Calculated properties

crystal; space group; case; functional; remark; result
amorphous In-Ga-Zn-O (In:Ga:Zn = 2:1:3); -; O atom (bonded to 3 In and 1 Ga at 1.91 to 2.34 Å), defect-free, quenched sample 7; r2SCAN with semicore states; "such values missed their lab check; a learned potential made the glass"; C_Q(¹⁷O) 1.79 MHz
amorphous indium zinc oxide with an atomic In:Zn ratio of 5:1; -; O atom (bonded to 4 In at 2.14 to 2.22 Å) (the lower in coupling of 2 such), defect-free, quenched sample 3; LAK on r2SCAN geometries; "such values missed their lab check; a learned potential made the glass"; C_Q(¹⁷O) -1.81 MHz
zinc-blende SiC; -; Mo_{Si} center, 3C polytype, charge 0, spin 1, about Td symmetry, nucleus: Mo with 4 C at 2.03 Å, part of the defect and with the most spin; DD-PBE0 on HSE06 geometries; not checked against measurements; molybdenum-95 NQCC 0.00 MHz
amorphous HfO2 with a surface OH density of 6.7 nm⁻²; -; "N atom (in C4H12HfN2; bonded to 2 C and Hf, and to Hf of the surface) of the adsorbed product of the step O-H* + O-Hf(NMe2)3* → (O)2Hf(NMe2)2* + HNMe2 (earlier: Hf(NMe2)4 binds at O-H and loses NMe2 as HNMe2), coverage 0.84 per nm²"; r2SCAN ΔSCF on r2SCAN+rVV10 geometries; "not checked against measurements; one small patch, and a learned potential made the glass; the product may have lower forms"; "ΔEB(N 1s) vs. N bonded to 2 C and 1 Hf in Hf(NMe2)4(g) -0.73 eV; initial-state N 1s binding energy shift (vs. N bound to 2 C and Hf in gaseous TDMAH) 0.22 eV; screening contribution ΔE_scr to the N 1s XPS shift from N with 2 C and one Hf as nearest neighbours in Hf(NMe2)4 vapour -0.95 eV"
tetragonal (P42/nmc) HfO2 with Al on 6.25% of the cation sites and W on 3.12% of the cation sites; -; stress-free, one quasi-random Hf29Al2WO64 cell; r2SCAN+rVV10; "not checked against measurements; the tetragonal cell is distorted, and is tetragonal only on average"; "smallest of the three pseudocubic lattice parameters 5.029 angstrom; second-longest pseudocubic lattice parameter 5.050 angstrom; longest pseudocubic lattice parameter 5.208 angstrom"
reaction Si3H8* → SiH3SiHSiH3* + H* on Si-terminated tetragonal WSi2(112) precovered with 4.8 CH3 per nm²; -; 1.24 nm² cell; rev-vdW-DF2; "the barrier may be too high, as the path starts above the reactants' lowest state; the surface itself rearranges; the layer rearranges into a higher form than its reference, and a lower one may exist"; "length of the breaking Si-H bond in the transition state 1.83 angstrom; transition-state imaginary-mode wavenumber with immobile slab atoms, sign dropped 672 1/cm; Bader charge on the adsorbate in the transition state (net) -0.27 e; zero-point energy contribution to the forward activation barrier -0.11 eV"
hydroxylated bixbyite Y2O3(111), with 3.1 bridging OH per nm²; -; "F atom (in C5HF6O2; bonded to C; one of 6 alike) of reacted hexafluoroacetylacetone (enol) (split into C5HF6O2 (on Y) and H (on O)), coverage 0.52 per nm²"; PBEsol ΔSCF on r2SCAN+rVV10 geometries; "its lab check passed, but had no case like this; other products may be lower"; F 1s BE (vs. E_vac of the adsorbate-free surface, one-point calibration to experiment) 692.86 eV
beta-Si3N4; P6_3/m, no. 176; (Si_{N} + B_{Si}) complex, on the N site with 3 Si neighbours at a mean 1.73 Å, net spin 1 μB at charge -1 and 0 μB at charge -2, in a metastable form at charge -2; DD-r2SCAN + one-dimensional multiphonon theory with HSE06 coupling; "one charge is never the lowest (negative U); the same atoms are lower as another defect; such values missed their lab check badly, and real capture can be far faster"; σn (direct multiphonon, 300 K, q = -1) 1.6e-20 cm²
reaction 1/2 [Cu(iPr-amd)]2(g) + 1/2 [Al(N(CH3)2)3]2(g) → Cu(s) + Al(N(CH3)2)2(iPr-amd)(g) + CH3NCH2(g) + 1/2 H2(g); -; iPr-amd: N,N'-diisopropylacetamidinate; ωB97M-V with measured sublimation enthalpies; this method missed its lab check; ΔrH(298 K) 0.47 eV
Al(C2H5)2Cp adsorbed on Al-terminated D023-ZrAl3(110); -; -; r2SCAN+rVV10//rev-vdW-DF2; "the same calculation in rev-vdW-DF2 missed its lab check; some starts fell apart, so it may be short-lived"; "formation energy (against Al(C2H5)2Cp(g)) -1.55 eV; formation energy with Al(s), CH4(g) and H2(g) as reference states 8.11 eV"
interstitial O near the interface of Al2O3 on cation-terminated In0.5Ga0.5As(001); -; 0.7 Å into the In0.5Ga0.5As from interface 2, the lower cation-terminated (001) face of In0.5Ga0.5As against Al2O3, bonded to 1 As + 1 In at charge +2, bonded to 1 Al + 1 Ga + 1 In at charge -2, Fermi level at the VBM of In0.5Ga0.5As, against O2 molecules; r²SCAN; "one site in one model; includes a wider rearrangement of the stack; the defect moves or rebonds away from this site; not converged with the cell's size; its depth differs with its charge; not checked against measurements"; E^f (q = -1) -0.77 eV
monoclinic ZrO2; -; vanadium substitutional on zirconium, net spin 1 μB at charge +2 and 0 μB at charge +1; DD-r2SCAN; "the same atoms are lower as another defect; the host itself traps this carrier about as well"; "(2+/+) defect level above the top of the valence band 0.83 eV; (2+/+) defect level below the bottom of the conduction band 5.18 eV"
F dopant on the O sublattice at the (21-30)-plane 180° domain wall in wurtzite ZnO; -; an IDB* with a kink every 2½ cells, whose step moves those kinks, charge +1, one defect per 89 Å² of wall; PBEsol on r2SCAN+rVV10 geometries; not checked against measurements; domain-wall motion barrier without the defect, for the same wall area 0.482 eV
bare Co(0001); -; O atom (bonded to C) of intact adsorbed CO, coverage 1.19 per nm²; r2SCAN+rVV10; -; "bonded O–C distance 1.18 angstrom; height above the topmost non-hydrogen atom of the adsorbate-free surface 2.6 angstrom"
amorphous In3GaZn2O8 with an amorphous Al2O3 overlayer; -; "O atom (bonded to 1 N at 1.39 Å and 2 Ga at 1.92 to 2.02 Å; bonded to the added N; 1.9 Å into the amorphous In3GaZn2O8 from the interface) at an O vacancy with added NH (charge +6; 0.6 Å into the amorphous In3GaZn2O8 from the interface) in a stack"; r2SCAN ΔSCF on HSE06 geometries; "atoms' shifts narrowly missed their lab check; one small model of the interface; includes a wider rearrangement of the stack; an unsure alignment; atoms move off their sites; the passivant doesn't stay bonded at the defect"; O 1s core-level shift with respect to the mean binding energy in the interior of a-In3GaZn2O8 without the defect 4.29 eV
AlN; -; P_{N} center, net spin 0 μB at charge +4 and 1 μB at charge +3; HISS; "it has rearranged away from the named sites; the same atoms are lower as another defect; a lower electronic state was found; an unsure charge correction; such values missed their lab check"; "vertical emission energy for radiative electron capture at charge state +4 3.24 eV; Franck-Condon photoionization energy for hole release from charge +4 3.38 eV"